With r2SCAN+rVV10, we obtain for a 4-atom Al cluster on clean beta-phase Si3N4(0001) (lowest-energy isomer identified, without surface reaction) (remark: this method missed its lab check; the surface is metastable, as it has a lower form) an energy per atom relative to the bulk metal of -0.77 eV, a binding energy per atom against free atoms (positive if bound) of 4.51 eV and an energy to split into adsorbed clusters of 2 and 2 atoms of 0.47 eV. With r2SCAN meta-GGA, we obtain for a Ga atom (bonded to 5 O; 3.18 Å from the defect) at an O vacancy (charge +2; the missing O was bonded to 2 In and 1 Ga; nearest metals Ga at 2.4 Å, In at 2.5 Å, In at 2.5 Å, Ga at 3.0 Å and Zn at 3.1 Å) in am-InGaZnO4 (remark: not checked against measurements; a learned potential made the glass; without the cell's charged background, about 0.2 eV higher per unit of positive charge; with the core hole its sign may differ) an initial-state Ga 1s binding-energy shift (relative to its element's mean in the defect-free film) of 0.10 eV and an initial-state Ga 1s binding-energy shift (relative to the same atom without the defect) of 0.02 eV. With PBE0-D3(BJ) on r2SCAN+rVV10 geometries, we obtain for the reaction B-O + NH3 → B-NH2 + H-O of one molecule with one B-O bond in Si30B8O72 glass (a borosilicate with cation ratio B:Si = 4:15) (single representative site, bond length 1.36 Å, bond angle 145° at the leaving O, nearest neighbors 3 O for the attacked B and 1 B and 1 Si for the leaving O) (remark: barely checked against measurements; the glass is a bond-switching model; probably about 0.2 eV too low, to judge by coupled cluster on molecules) a transition-state energy (relative to the free gas and the empty glass) of 0.80 eV. Calculations on a Si dangling bond backed by two Si and one O near the SiO2/Si0.75Ge0.25(001) interface, with the Si0.75Ge0.25 strained to Si (0.7 Å into the Si0.75Ge0.25 from interface 2, total charge 0, reaction: Si• + HF → Si-F + H) with LC-ωPBE (remark: one path at one site in one model; the released atom ends up bonded, not free; not checked against measurements) yield an energy of the initial state relative to the neutral dangling bond alone and HF in the gas of 0.45 eV, an energy of the transition state relative to the neutral dangling bond alone and HF in the gas of 1.65 eV, an energy of the final state relative to the neutral dangling bond alone and HF in the gas of -0.24 eV and a reaction energy from separated reactants to separated products of 0.18 eV.